DFT results

Task: estimate the rVV10 result for tellurium-site arsenic (site 5 of 6) in Mo₃HfSe₂Te₆ (P3m1) (1 out of 24).
Answer: density of states within about 0.4 eV of the Fermi level 0.355 states/eV per atom

Q: What does PBEsol give for titanium-site zirconium in GaNb₆Ti (Amm2) (1 out of 4)?
A: The density of states within about 0.4 eV of the Fermi level is 1.005 states/eV per atom.

Task: estimate the r2SCAN result for rhodium-site ruthenium (site 2 of 3) in NiRh₄La₂As₃ (C222) (1 out of 12).
Answer: density of states within about 0.4 eV of the Fermi level 0.622 states/eV per atom, spin polarisation near the Fermi level -18.38 %, net spin moment of the cell 2.583 μB and largest spin moment on one atom 0.695 μB

Q: What does rev-vdW-DF2 give for Pt₃NbTaS₂Se₈ (Cm)?
A: The density of states within about 0.4 eV of the Fermi level is 0.350 states/eV per atom and the energy of mixing from Ta2Pt3S2Se8 and Nb2Pt3S2Se8 in the C2/m structure is -0.201 meV/atom.

Q: What does HSE06 give for nickel-site platinum in ZnNiY₂ (Fm3̄m) (1 out of 8)?
A: The density of states within about 0.4 eV of the Fermi level is 0.535 states/eV per atom.

Q: What does r2SCAN+SOC give for a neutral Zn-on-Au antisite (site 2 of 3) in Ba2Au4ZnGe3 (P-4m2) (30-atom cell)?
A: The density of states within about 0.4 eV of the Fermi level is 0.399 states/eV per atom.

Q: What does r2SCAN+SOC give for S substituting for N in HfTi3C2N2 (R-3m) (1 in 8)?
A: The density of states within about 0.4 eV of the Fermi level is 0.314 states/eV per atom.

Task: estimate the HISS result for a neutral indium-on-silver antisite defect in In₂Ag (Fm3̄m) (24 atoms per supercell) (remark: doubtful).
Answer: density of states within about 0.4 eV of the Fermi level 0.338 states/eV per atom

Task: estimate the HSE06 result for carbon-site boron in Mo₂CaGe₂C (P4/mmm) (1 out of 4).
Answer: density of states within about 0.4 eV of the Fermi level 0.286 states/eV per atom

Task: estimate the AM05 result for copper-site zinc (next to 8 Al and 2 Ru) in Al₈Cu₂IrRu (P422) (1 out of 8).
Answer: density of states within about 0.4 eV of the Fermi level 0.439 states/eV per atom

Q: What does PBEsol give for yttrium-site hafnium in Fe₃RuY₂ (P6₃/mmc) (1 out of 12)?
A: The density of states within about 0.4 eV of the Fermi level is 1.062 states/eV per atom, the spin polarisation near the Fermi level is -16.91 %, the net spin moment of the cell is 27.92 μB and the largest spin moment on one atom is 1.875 μB.

Task: estimate the HISS result for barium-site lanthanum in GaAgMg₂Ba (I4mm) (1 out of 5).
Answer: density of states within about 0.4 eV of the Fermi level 0.510 states/eV per atom